DFT results

harmonic transition-state theory on optB88-vdW//rev-vdW-DF2 gives Mo(CH2CHCH2)4* → Mo(CH2CHCH2)3* + CH2CHCH2* on NH-precovered Mo(110) (9.1 NH/nm²) (slab cell with a surface area of 1.75 nm²) (remark: the same calculation in rev-vdW-DF2 missed its lab check on clean surfaces' barriers; the layer rearranges into a higher form than its reference, and a lower one may exist; the layer has a lower arrangement that the search missed; may be too fast, as any rise to the separated fragments isn't counted) a log10 k_fwd (s⁻¹) at 200 °C of 6.0, a log10 k_fwd (s⁻¹) at 300 °C of 7.4 and a log10 k_fwd (s⁻¹) at 400 °C of 8.3. harmonic transition-state theory on r2SCAN+rVV10//rev-vdW-DF2 gives the surface reaction CH3CH2C(O)CHCCCH_ads → CH2CH2C(O)CHCCCH_ads + H_ads on single-crystal Ir(100) (remark: the same calculation in rev-vdW-DF2 missed its lab check on barriers) a log10 k_fwd (s⁻¹) at 200 °C of 10.0, a log10 k_fwd (s⁻¹) at 300 °C of 10.4, a log10 k_fwd (s⁻¹) at 400 °C of 10.7 and a lg(k_rev/s⁻¹) at 300 °C, site-normalised, unit coverages of 5.3. harmonic transition-state theory on optB88-vdW//rev-vdW-DF2 predicts that the reaction HCHO* → CH2* + O* on Rh(100) (remark: the same calculation in rev-vdW-DF2 missed its lab check on barriers) has a log10 k_fwd (s⁻¹) at 200 °C of 3.0, a log10 k_fwd (s⁻¹) at 300 °C of 4.8, a log10 k_fwd (s⁻¹) at 400 °C of 6.1, a lg(k_rev/s⁻¹) at 300 °C, site-normalised, unit coverages of 3.6 and a log₁₀ of the surface reaction probability per collision from the gas phase at 300 °C of -0.4. harmonic transition-state theory on rev-vdW-DF2 predicts that the reaction Ru(cymene)(tmm)* → Ru(cymene)* + tmm* on Ru(0001) precovered with 3.8 NH per nm² (1.59 nm² cell, cymene: p-cymene, tmm: trimethylenemethane) (remark: this method missed its lab check on clean surfaces' barriers; the path may rise further; only an estimate, as no saddle converged; may be too fast, as any rise to the separated fragments isn't counted) has a log10 k_fwd (s⁻¹) at 200 °C of -0.9, a log10 k_fwd (s⁻¹) at 300 °C of 1.6, a log10 k_fwd (s⁻¹) at 400 °C of 3.3 and a log10 of the reactive uptake coefficient at 300 °C, excluding site blocking by the layer of -8.4. harmonic transition-state theory on optB88-vdW//rev-vdW-DF2 gives the reaction Al(CH3CH(CH2)CH3)3* → Al(CH3CH(CH2)CH3)2* + CH3CH(CH2)CH3* on Al-terminated RuAl(100) precovered with 1.9 CH3CH(CH2)CH3 per nm² (slab cell with a surface area of 1.61 nm²) (remark: the same calculation in rev-vdW-DF2 missed its lab check on clean surfaces' barriers; may be too fast, as any rise to the separated fragments isn't counted) a log10 k_fwd (s⁻¹) at 200 °C of 5.8, a log10 k_fwd (s⁻¹) at 300 °C of 7.1 and a log10 k_fwd (s⁻¹) at 400 °C of 8.1. harmonic transition-state theory on rev-vdW-DF2 predicts that the reaction Al(CH3)2Cl* → Al(CH3)Cl* + CH3* on Al/Rh-terminated RhAl(110) precovered with 3.0 CH2CHCH2 per nm² (1.01 nm² cell) (remark: this method missed its lab check on clean surfaces' barriers; the barrier may be too high, as the path starts above the reactants' lowest state; may be too fast, as any rise to the separated fragments isn't counted) has a log10 k_fwd (s⁻¹) at 200 °C of 2.1, a log10 k_fwd (s⁻¹) at 300 °C of 3.8, a log10 k_fwd (s⁻¹) at 400 °C of 5.0 and a log10 of the reactive uptake coefficient at 300 °C, excluding site blocking by the layer of -2.3. harmonic transition-state theory on RPBE//rev-vdW-DF2 gives the reaction Cu(dmap)2* → Cu(CH3N(CH3)CH2CH(CH2)O)(dmap)* + H* on Al-terminated θ-CuAl2(001) precovered with 16.4 H per nm² (1.83 nm² cell, dmap: 1-dimethylamino-2-propoxide) (remark: the surface itself rearranges; a bond is so stretched that an adsorbate may be little more than its pieces; the layer rearranges into a higher form than its reference, and a lower one may exist; an adsorbed state may be short-lived; it may split as it lands; the barrier may be far too high, as the path may not begin at the reactant's lowest pose; may include a further rebuilding of the surface; may be too fast, as any rise to the separated fragments isn't counted) a log10 k_fwd (s⁻¹) at 200 °C of -19.2, a log10 k_fwd (s⁻¹) at 300 °C of -13.4 and a log10 k_fwd (s⁻¹) at 400 °C of -9.4. harmonic transition-state theory on r2SCAN+rVV10//rev-vdW-DF2 predicts that H elimination from adsorbed cyclo[CH2CH2CH2CH2CH2] to cyclo[CH2CH2CH2CH2CH]* and H* on the tetragonal MoSi2(110) surface terminated by both Mo and Si (remark: the same calculation in rev-vdW-DF2 missed its lab check on barriers) has a log10 k_fwd (s⁻¹) at 200 °C of 2.1, a log10 k_fwd (s⁻¹) at 300 °C of 3.9, a log10 k_fwd (s⁻¹) at 400 °C of 5.1, a lg(k_rev/s⁻¹) at 300 °C, site-normalised, unit coverages of 6.8 and a log₁₀ of the surface reaction probability per collision from the gas phase at 300 °C of -6.6.